Computed values

[r2SCAN] B2 AgLi: phonon-limited resistivity at 300 K = 8 μΩ cm